DFT results

As measured, FeBiO3 (phase not stated) has a spontaneous polarisation of 100 μC/cm² (remanent, approximate). r2SCAN+U, at 0 K, by one route gives FeBiO$_{3}$ [Pna2$_{1}$] a spontaneous polarisation of 141.4 μC/cm². r2SCAN, at 0 K, by one route gives VLiO$_{3}$ [R3c] a spontaneous polarisation of 132.8 μC/cm². r2SCAN+U, at 0 K, by one route predicts that orthorhombic YFeO3 [Pnma] has a spontaneous polarisation of 0 μC/cm². r2SCAN+U, at 0 K, by one route gives Fe$_{4}$BiAc$_{3}$O$_{12}$ [R3] a spontaneous polarisation of 28.6 μC/cm². r2SCAN+U, at 0 K, by one route predicts that WMoO6 [Pc] has a spontaneous polarisation of 81.5 μC/cm². r2SCAN+D4, at 0 K, by one route gives Bi$_{2}$GeSe$_{4}$ [Cm] a spontaneous polarisation of 20.9 μC/cm². r2SCAN+U, at 0 K, by one route gives Mo$_{7}$WO$_{24}$ [Cm] a spontaneous polarisation of 4.3 μC/cm². r2SCAN+rVV10, at 0 K, by one route predicts that RbAg2I3 [Pmn21] has a spontaneous polarisation of 13.4 μC/cm².